{"formula": "Sn_6 cluster on the clean TiC(100) surface", "case": "lowest heaped or upright form", "xc": "r2SCAN+rVV10", "shortest Sn-Sn distance within the cluster [Å]": 2.90, "shortest distance to a surface C atom [Å]": 2.24, "net Bader charge on the cluster [e]": 0.93, "net Hirshfeld spin moment on the cluster [μB]": 0.0, "adhesion energy against the free cluster frozen in this shape (positive if bound) [eV]": 9.63}
{"formula": "O_i near the SiO2/GaN interfaces (polar faces of GaN)", "case": "0.8 Å into the amorphous SiO2 from interface 1, the Ga face, (0001), of GaN against SiO2, bonded to 2 Ga + 1 Si at charge +1, bonded to 1 Ga + 1 Si at charge -2", "xc": "HSE06", "remark": "one site in one model; the defect moves or rebonds away from this site; this method missed its lab check; includes rebonding", "mass-weighted displacement ΔQ between the charge states (0/-2) [amu^½ Å]": 11.4}
{"formula": "cubic diamond (C)", "case": "(Va(C) + S(C)) complex, in its lowest form at each charge", "xc": "DD-r2SCAN", "lowest principal value of the elastic dipole (positive if it expands the crystal) (charge -2, Fermi level at the valence band top) [eV]": -4.2, "middle principal value of the elastic dipole (positive if it expands the crystal) (charge -2, Fermi level at the valence band top) [eV]": 21.9, "highest principal value of the elastic dipole (positive if it expands the crystal) (charge -2, Fermi level at the valence band top) [eV]": 21.9}
{"formula": "individual Zr adatom at the Hf(0001) B-step with triangular microfacets", "xc": "PBEsol", "remark": "the same calculation in r2SCAN+rVV10 missed its lab check on metal adatoms", "adsorption energy at the step's foot, from the free atom (negative if bound) [eV]": -6.607}
{"formula": "reaction Al(acac)Cl2* → Al(acac)Cl* + Cl* on Al-terminated NiAl(100)", "case": "acac: acetylacetonate", "xc": "harmonic transition-state theory on rev-vdW-DF2", "remark": "this method missed its lab check on barriers; an adsorbate has partly split", "log10 of the forward rate constant in s⁻¹ (200 °C)": 11.7, "log10 of the forward rate constant in s⁻¹ (300 °C)": 11.8, "log10 of the forward rate constant in s⁻¹ (400 °C)": 11.9}
{"formula": "zinc-blende Ge0.5Si0.5", "sg": "F-43m", "case": "Ir(Si) center, ordered model, charge +1, no free-carrier scattering, 1e20 defects/cm³", "xc": "r2SCAN + T-matrix and Boltzmann transport", "remark": "this method missed its lab check on dopants that give free carriers; the real, disordered material conducts heat much less well", "mean phonon-defect scattering rate from the mass change alone (0.5 THz) [ns⁻¹]": 0.053, "mean phonon-defect scattering rate from the mass change alone (1 THz) [ns⁻¹]": 1.2, "mean phonon-defect scattering rate from the mass change alone (1.5 THz) [ns⁻¹]": 13, "mean phonon-defect scattering rate from the mass change alone (2 THz) [ns⁻¹]": 170, "mean phonon-defect scattering rate from the mass change alone (3 THz) [ns⁻¹]": 56, "mean phonon-defect scattering rate from the mass change alone (4 THz) [ns⁻¹]": 38}
{"formula": "Al2Pt", "sg": "Fm-3m", "case": "fluorite-type structure, in compression along [111], other stresses relaxed", "xc": "r2SCAN", "remark": "past the first instability in r2SCAN", "strain energy (at 8% compressive strain) [meV/atom]": 51.1, "strain energy (at 10% compressive strain) [meV/atom]": 81.5, "strain energy (at 12% compressive strain) [meV/atom]": 119.8, "strain energy (at 14% compressive strain) [meV/atom]": 166.0, "strain energy (at 16% compressive strain) [meV/atom]": 219.5, "strain energy (at 18% compressive strain) [meV/atom]": 281.1}
{"formula": "bare W(110)", "case": "ordered monolayer of the phosphonic acid C11H26NO3P (R-PO(OH)2 → RPO3H* + ½ H2, R = 11-aminoundecyl), 4.72 molecules per nm², 1 per cell", "xc": "BEEF-vdW on rev-vdW-DF2 geometries", "remark": "this kind of calculation missed its lab check; such changes were mostly too negative; its size may be too small, as electrons may leak into the layer", "change in work function on coating [eV]": -3.31}
{"formula": "amorphous Al2O3 with 7.2 OH per nm²", "case": "etch step *Al + *OH + HF(g) → *Al-F + H2O(g) (HF turning OH into H2O), 1.11 nm² cell", "xc": "transition-state theory on rev-vdW-DF2//r2SCAN+rVV10", "remark": "not checked against measurements; a barrierless path may exist; one patch of a glass that a learned potential made; other bonds change too; the products lie above the transition state; the surface is metastable, as it has a lower form", "log10 of the rate of crossing the barrier in s⁻¹ (from the gas at 1 Torr, per free site, 600 °C)": 4.1, "log10 of the rate constant of crossing the barrier in s⁻¹ (from the adsorbed state, 25 °C)": 6.4, "log10 of the rate constant of crossing the barrier in s⁻¹ (from the adsorbed state, 250 °C)": 8.5, "log10 of the rate constant of crossing the barrier in s⁻¹ (from the adsorbed state, 600 °C)": 9.7}
{"formula": "antimony substituted on an Si site at the coincidence interface of Pnma NiSi(010) with Ta-terminated TaN(0001) in the WC structure", "case": "substituting for Si 3.0 Å from the interface plane, one solute atom per 1.42 nm², matched at 5:19 surface cells, rotated by 7.4°, TaN strained by 3.5% and -3%", "xc": "r2SCAN", "remark": "not checked against measurements; an idealized interface, with no sites tried inside the TaN", "segregation energy from a substitutional site in bulk NiSi (negative if bound) [eV]": -0.42}
{"formula": "single vanadium adatom on the clean (001) face of tetragonal W2N isostructural with β-Mo2N", "xc": "RPBE", "remark": "the same calculation in r2SCAN+rVV10 missed its lab check on barriers; the adatom is metastable, as it's lower once it enters or rearranges the surface; it may sink or react before it hops; functionals disagree on its spin; the surface is metastable, as it has a lower form", "hopping diffusion barrier in the easiest direction [eV]": 0.707}
{"formula": "amorphous InGaZnO4 quenched at 3 K/ps", "case": "Ga atom (bonded to 4 O; 2.72 Å from the defect) at an O vacancy (charge +2; the missing O was bonded to 3 Ga; nearest metals Ga at 1.6 Å, Ga at 2.1 Å, Ga at 2.7 Å, Ga at 2.7 Å and In at 3.2 Å)", "xc": "LAK on r2SCAN geometries", "remark": "such values missed their lab check; a learned potential made the glass; includes a lasting rearrangement of the glass", "quadrupole coupling C_Q of ⁷¹Ga [MHz]": -10.3}
{"formula": "reaction SiH3CH3* → CH3* + SiH3* on Ru/Si-terminated CsCl-type RuSi(110) precovered with 3.1 PF3 per nm²", "case": "0.97 nm² cell", "xc": "rev-vdW-DF2", "remark": "this method missed its lab check on clean surfaces' barriers; it may split as it lands; the surface itself rearranges", "activation barrier from the adsorbed reactant [eV]": 1.23}
{"formula": "β-Si3N4(0001) surface with 6.0 NH2 groups and 6.0 NH groups per nm²", "case": "etch step (*N)2(*NH)SiCl + HCl(g) + H2O(g) → (*N)(*NH)SiCl2 + *NH + H2O(g) (HCl breaking the Si-N back bond (to *N), with H2O as the proton's relay), 1.50 nm² cell", "xc": "r2SCAN+rVV10", "length of the new Si-Cl bond in the product [Å]": 2.35, "length of the new N-H bond in the product [Å]": 1.01}
{"formula": "extra Rh atom in PSG with P:Si = 1:8", "case": "charge +3, Fermi level at mid-gap, mean over cells' lowest sites", "xc": "DD-PBE0 on r2SCAN geometries", "remark": "not checked against measurements; the glass is a bond-switching model", "solution energy (against a free Rh atom) [eV]": 3.35}
{"formula": "gas-phase dissociative ionization e⁻ + FeCpEt(CO)2 → FeCp(CO)2⁺ + C2H5 + 2 e⁻", "xc": "r2SCAN-D4//ωB97X-D3(BJ)", "remark": "not checked against measurements", "thermochemical threshold energy at 0 K [eV]": 9.02}
{"formula": "Ge(110) with a monolayer of H (one on each outermost Ge atom)", "case": "etch step (*Ge)(*GeH)2Ge(NH2) + HCl(g) → (*Ge)(*GeH)GeCl(NH2) + *GeH2 (HCl breaking the Ge-Ge chain bond), 1.36 nm² cell", "xc": "transition-state theory on rev-vdW-DF2//r2SCAN+rVV10", "remark": "r2SCAN+rVV10 missed its lab check on barriers; a higher saddle may lie on the way", "log10 of the rate of crossing the barrier in s⁻¹ (from the gas at 1 Torr, per free site, 25 °C)": -18.8, "log10 of the rate of crossing the barrier in s⁻¹ (from the gas at 1 Torr, per free site, 250 °C)": -9.6, "log10 of the rate of crossing the barrier in s⁻¹ (from the gas at 1 Torr, per free site, 600 °C)": -4.5}
{"formula": "La at the coincidence interface of Cu(111) with Ru(0001)", "case": "one solute atom per 0.72 nm², matched at 13:12 surface cells, rotated by 16.1°, Ru strained by -2.7% and -2.7%", "xc": "RPBE", "remark": "not checked against measurements; an idealized interface, with no sites tried inside the Ru", "segregation energy from a substitutional site in bulk Cu (negative if bound) (most stable site) [eV]": -1.16}
{"formula": "cubic Y2O3", "sg": "Ia-3", "case": "N on O's site next to N on O's site, charge +1, spin 1/2, about C2 symmetry, nucleus: Y with 5 O at 2.23 to 2.30 Å and 1 N at 2.46 Å, 2.46 Å from the atom with the most spin, mean of 4 alike", "xc": "HSE06", "net spin on the atom (in its Voronoi cell) [electrons]": 0.023, "net s spin on the atom (in its PAW sphere) [electrons]": 0.004, "net p spin on the atom (in its PAW sphere) [electrons]": 0.015, "net d spin on the atom (in its PAW sphere) [electrons]": 0.016, "net f spin on the atom (in its PAW sphere) [electrons]": 0.003}
{"formula": "HCOOH adsorbed on Ir(111) precovered with 2.9 CH2CHCH2 per nm²", "case": "1.03 nm² cell", "xc": "RPBE//rev-vdW-DF2", "remark": "the same calculation in rev-vdW-DF2 missed its lab check on clean surfaces", "adsorption energy (negative if bound) [eV]": 0.35, "change in adsorption energy from the clean surface (positive if weaker) [eV]": 0.40}
{"formula": "3C-SiC (space group F-43m) doped with 1.5×10²¹ cm⁻³ Zn occupying 3.12% of the C sites", "case": "periodic array of neutral dopants, at the undoped r2SCAN lattice, no spin-orbit coupling", "xc": "HSE06 on r2SCAN geometries", "remark": "not checked against measurements; a negative gap means that bands overlap", "calculated gap between the doped cell's filled and empty bands (at the sampled k-points) [eV]": -0.029}
{"formula": "Al2O3 on the As-terminated In0.5Ga0.5As(001) surface", "case": "Ga atom (bonded to 3 As at 2.41 to 2.45 Å; 3.5 Å from the defect's centre; 2.9 Å into the In0.5Ga0.5As from the interface) at an As dangling bond (backed by one As, one Ga and one In) with O in place of the As (charge 0; 1.5 Å into the In0.5Ga0.5As from the interface) in a stack", "xc": "r2SCAN ΔSCF on HSE06 geometries", "remark": "atoms' shifts narrowly missed their lab check; one small model of the interface; the alloy is an ordered stand-in", "core-level Ga 2p binding-energy shift (relative to the same atom without the defect) [eV]": 0.27}
{"formula": "amorphous indium-zinc oxide (1:2 In:Zn)", "case": "O atom (bonded to 2 In and 1 Zn; to 2 In and 2 Zn without the defect; 3.99 Å from the defect) at an O vacancy (charge +2; the missing O was bonded to 1 In and 3 Zn; nearest metals Zn at 1.9 Å, Zn at 2.3 Å, In at 2.3 Å, Zn at 2.6 Å and Zn at 2.9 Å)", "xc": "LAK on r2SCAN geometries", "remark": "such values missed their lab check; a learned potential made the glass", "quadrupole coupling C_Q of ¹⁷O [MHz]": 3.27}
{"formula": "initially bare monoclinic HfO2(-111), then modified (O replaced by S: 0.8 per nm²)", "case": "recoil ejection of Hf from the surface, kick along the outward normal to the Hf atom, which has 5 Hf-O and 1 Hf-S bonds to the surface and lies 1.13 Å below the highest atom, 1.31 nm² cell at 0 K, one trajectory after a recoil of 17.93 eV, the departing fragment being the kicked atoms with any ligands that hung on them, less any that have broken away", "xc": "r2SCAN molecular dynamics", "greatest force pulling the departing fragment back [eV/Å]": 7.41, "rise of the departing fragment at the greatest force [Å]": 2.58}